DFT results

the reaction Co(tmeda)Cl2* → Co(CH3N(CH2)CH2CH2N(CH3)CH3)Cl2* + H* on Co/Si-terminated CoSi(100) precovered with 2.6 N(CH3)2 per nm² (1.56 nm² cell, tmeda: tetramethylethylenediamine) was studied in rev-vdW-DF2 (remark: this method missed its lab check on clean surfaces' barriers; an adsorbed state may be short-lived; the barrier may be far too high, as the path may not begin at the reactant's lowest pose), where its activation energy from the adsorbed reactant equals 1.60 eV.

Within optB88-vdW//rev-vdW-DF2, CHCHCO(a) → CHCHC(a) + O(a) on the Ir(100) facet (remark: the same calculation in rev-vdW-DF2 missed its lab check) is found to have an activation energy from the adsorbed reactant of 0.87 eV.

Within optB88-vdW//rev-vdW-DF2, the elementary step Rh(CH2CHCH2)3* + * → Rh(CH2CHCH2)2* + CH2CHCH2* on Rh(100) (remark: the same calculation in rev-vdW-DF2 missed its lab check; a bond is so stretched that an adsorbate may be little more than its pieces; the path may not begin at the reactant's pose; it probably has a faster way to split; the saddle is mainly another motion than the bond's breaking) is found to have an activation energy from the adsorbed reactant of 0.04 eV.

Within r2SCAN+rVV10//rev-vdW-DF2, the reaction Hf(NH2)CpCl2* → HfCpCl2* + NH2* on Hf/N-terminated HfN(100) (remark: the same calculation in rev-vdW-DF2 missed its lab check) is found to have an activation energy from the adsorbed reactant of 0.90 eV.

CH2CCHN* dissociating to CH2CCN* + H* on Al/Cu-terminated θ-CuAl2(101) was studied in optB88-vdW//rev-vdW-DF2 (remark: the same calculation in rev-vdW-DF2 missed its lab check; the surface itself rearranges), where its activation energy from the adsorbed reactant equals 1.42 eV.

the reaction AlH3(N(CH3)3)* → AlH3* + N(CH3)3* on Al/Sc-terminated Al3Sc(111) precovered with 2.5 acac per nm² (2.03 nm² cell, acac: acetylacetonate) was studied in RPBE//rev-vdW-DF2 (remark: it may split as it lands; the barrier may be too high, as the path starts above the reactants' lowest state; the reactant is unbound in this method, so this means little), where its activation energy from the adsorbed reactant equals 0.53 eV.

Al(Me-amd)(C2H5)2* → Al(Me-amd)(C2H5)* + C2H5* on the Al/Ru-terminated RuAl(110) surface (Me-amd: N,N'-dimethylacetamidinate) was studied in RPBE//rev-vdW-DF2 (remark: the reactant is unbound in this method, so this means little), where its activation energy from the adsorbed reactant equals 0.41 eV.

SiH3N(CH3)2* → SiH2N(CH3)2* + H* on the Si-terminated tetragonal WSi2(112) surface with 9.6 CO/nm² preadsorbed (1.24 nm² cell) was studied in r2SCAN+rVV10//rev-vdW-DF2 (remark: the same calculation in rev-vdW-DF2 missed its lab check on clean surfaces' barriers; the surface itself rearranges; the layer rearranges into a lower form than its reference; an adsorbed state may be short-lived; the layer has a lower arrangement that the search missed; the barrier may be far too high, as the path may not begin at the reactant's lowest pose; the saddle has no imaginary mode on a rigid slab; counts from the reactant's rearranged layer; the search may have missed a lower arrangement of the layer; may include a further rebuilding of the surface; the layer is metastable), where its activation energy from the adsorbed reactant equals 0.82 eV.

the reaction CoCp(CO)2* → Co(CO)2* + (Cp)* on Si-terminated CoSi2(111) precovered with 3.4 (Cp) per nm² (1.49 nm² cell) was studied in r2SCAN+rVV10//rev-vdW-DF2 (remark: the same calculation in rev-vdW-DF2 missed its lab check on clean surfaces' barriers; the barrier may be far too high, as the path may not begin at the reactant's lowest pose; the layer rearranges into a higher form than its reference, and a lower one may exist; the search may have missed a lower arrangement of the layer; DFT didn't follow the whole path), where its activation energy from the adsorbed reactant equals 2.12 eV and its saddle-point energy with respect to the gaseous reactant equals 1.35 eV.

Within optB88-vdW//rev-vdW-DF2, the reaction Al(CH3)3* → Al(CH3)2* + CH3* on Al/Ni-terminated NiAl(110) precovered with 1.2 iPr-dad per nm² (1.64 nm² cell, iPr-dad: 1,4-diisopropyl-1,4-diazabutadiene) (remark: the same calculation in rev-vdW-DF2 missed its lab check on clean surfaces' barriers) is found to have an activation energy from the adsorbed reactant of 0.30 eV, an activation barrier for the back reaction starting from separately adsorbed products of 0.27 eV and a saddle-point energy with respect to the gaseous reactant of -0.87 eV.

Within r2SCAN+rVV10//rev-vdW-DF2, the CH4* → CH3* + H* elementary reaction on Al-terminated Al3Ta ((110) facet) with a CH3 precoverage of 8.6 per nm² (1.4 nm² cell) (remark: the same calculation in rev-vdW-DF2 missed its lab check on clean surfaces' barriers; the layer has a lower arrangement that the search missed; the layer rearranges into a higher form than its reference, and a lower one may exist) is found to have an activation energy from the adsorbed reactant of 2.43 eV, a saddle-point energy with respect to the gaseous reactant of 2.29 eV and a transition-state destabilisation relative to the clean surface, both energies referenced to the gas (positive = less stable) of 0.68 eV.

Within r2SCAN+rVV10//rev-vdW-DF2, the reaction Ru(CH2CHCHCH2)(PhEt)* → Ru(CH2CHCHCH)(PhEt)* + H* on Ru(0001) (PhEt: ethylbenzene) (remark: the same calculation in rev-vdW-DF2 missed its lab check; a bond is so stretched that an adsorbate may be little more than its pieces) is found to have an activation energy from the adsorbed reactant of 0.45 eV.

Within r2SCAN+rVV10//rev-vdW-DF2, the elementary step CH2NCH2* → CH2NCH* + H* on the Al/Cu-terminated η2-CuAl(001) surface, with cell axes ordered b < c < a (remark: the same calculation in rev-vdW-DF2 missed its lab check; only an estimate, as no saddle converged) is found to have an activation energy from the adsorbed reactant of 0.94 eV.

Within RPBE//rev-vdW-DF2, Cp–SiCl2 bond breaking, cyclo[CH(SiCl2)CHCHCHCH]* → (Cp)* + SiCl2*, on Si/Ti-terminated C54 TiSi2 (131) (lattice parameters a < b < c) is found to have an activation energy from the adsorbed reactant of 0.69 eV.

the decomposition of SiHBr2* into SiHBr* and Br* over the Mo/Si-terminated (110) facet of MoSi2 in its tetragonal phase was studied in r2SCAN+rVV10//rev-vdW-DF2 (remark: the same calculation in rev-vdW-DF2 missed its lab check; the saddle has no imaginary mode on a rigid slab; the saddle is mainly another motion than the bond's breaking), where its activation energy from the adsorbed reactant equals 0.28 eV.

Within optB88-vdW//rev-vdW-DF2, the elementary step CH3CH2I* → C2H5* + I* on PF3-covered Mo(110) with 3.6 preadsorbed PF3 per nm² (1.12 nm² cell) (remark: the same calculation in rev-vdW-DF2 missed its lab check on clean surfaces' barriers; further bonds break past the saddle) is found to have an activation energy from the adsorbed reactant of 0.15 eV, an activation barrier for the back reaction starting from separately adsorbed products of 2.05 eV and a transition-state destabilisation relative to the clean surface, both energies referenced to the gas (positive = less stable) of -0.53 eV.

the reaction cyclo[CH(SiI2)CHCHCHCH]* → cyclo[CH(SiI)CHCHCHCH]* + I* on Ni/Si-terminated NiSi(010) (axes b < a < c) was studied in r2SCAN+rVV10//rev-vdW-DF2 (remark: the same calculation in rev-vdW-DF2 missed its lab check; a bond is so stretched that an adsorbate may be little more than its pieces), where its activation energy from the adsorbed reactant equals 0.12 eV.

the reaction Ni(EtCp)* → Ni(cyclo[C(CHCH3)CHCHCHCH])* + H* on Al-terminated Ni2Al3(10-11) was studied in optB88-vdW//rev-vdW-DF2 (remark: the same calculation in rev-vdW-DF2 missed its lab check), where its activation energy from the adsorbed reactant equals 1.06 eV.

Within r2SCAN+rVV10//rev-vdW-DF2, the reaction CH3CH2CH2* → CH3CHCH2* + H* on Pt(111) (remark: the same calculation in rev-vdW-DF2 missed its lab check) is found to have an activation energy from the adsorbed reactant of 0.51 eV.

Within RPBE//rev-vdW-DF2, the reaction Ta(CH3)3(NH3)Cl2* → Ta(CH3)3Cl2* + NH3* on N-terminated ε-TaN(10-11) is found to have an activation energy from the adsorbed reactant of 0.33 eV.

Within rev-vdW-DF2, the reaction Ti(CH3)2Cp2* → Ti(CH3)2(Cp)* + (Cp)* on Si-terminated TiSi(210) (axes b < c < a) (remark: this method missed its lab check; DFT didn't follow the whole path; the saddle is mainly another motion than the bond's breaking) is found to have an activation energy from the adsorbed reactant of 1.27 eV and a saddle-point energy with respect to the gaseous reactant of 0.19 eV.

Within r2SCAN+rVV10//rev-vdW-DF2, N(CH3)2* + SiI3* formation from SiI3N(CH3)2* on the (210) plane of HfSi with a terminating Si layer (unit cell edges b < c < a) (remark: the same calculation in rev-vdW-DF2 missed its lab check; an adsorbate has partly split; it probably has a faster way to split; only an estimate, as no saddle converged) is found to have an activation energy from the adsorbed reactant of 0.30 eV.

Within rev-vdW-DF2, the surface reaction SiH3N(CH3)2* → SiH2N(CH3)2* + H* on CsCl-type RuSi (110), Ru/Si-terminated, carrying 14.4 Si per nm² beforehand (0.97 nm² cell) (remark: this method missed its lab check on clean surfaces' barriers; the surface itself rearranges) is found to have an activation energy from the adsorbed reactant of 0.84 eV and a saddle-point energy with respect to the gaseous reactant of 0.16 eV.

the decomposition of surface-bound Pt(CH3)2(CO)2 to surface-bound Pt(CH2)(CH3)(CO)2 and H on Si-terminated PtSi(011) (b < a < c) bearing an Pt precoverage of 17.7 per nm² (1.58 nm² cell) was studied in rev-vdW-DF2 (remark: this method missed its lab check on clean surfaces' barriers; an adsorbed state may be short-lived; it may split as it lands; the surface itself rearranges; only an estimate, as no saddle converged), where its activation energy from the adsorbed reactant equals 0.52 eV.